Computed values

B3LYP-D4/C-PCM predicts that the cleavage of the Si–O bond in the cluster model Si(NH2)(OH)2–OSiH3 of silicon oxynitride by OH⁻ and N(CH3)4⁺ in water (3 additional explicit water molecules, 1 M preassociated etchant, associative pathway) (remark: this method missed its lab check) has a Gibbs energy rise at 25 °C (between the two points that set ωB97M-V's barrier) of 65.2 kJ/mol.

DD-RSH-CAM predicts that a Fe_Pb center in Pb2ZrTiO6 [R3m] (substitutional site 3a, coordination number 9 with O ligands, mean bond length at the site 2.77 Å) (remark: a lower state may be missing; this method missed its lab check on levels) has a zero phonon line (electron capture at charge +1) of 2.43 eV, a relaxation energy (electron capture at charge +1) of 0.88 eV, a mean phonon energy (electron capture at charge +1) of 70 meV, a lower bound on the Huang Rhys factor (electron capture at charge +1) of 12.5, a classical barrier to nonradiative capture (electron capture at charge +1) of 0.68 eV and an emission peak if radiative (electron capture at charge +1) of 1.55 eV.